C15 yttrium dialuminide(311) slab; DFT-r2SCAN; work function 3.6 eV
Zr2Ti3Ge4 (Pnma), (021) surface; DFT-r2SCAN; work function 4.0 eV
CsCl-type RuGa(211) slab; DFT-r2SCAN; work function 4.6 eV
LaCu3Si2(201) slab (C2/m); DFT-r2SCAN; work function 3.3 eV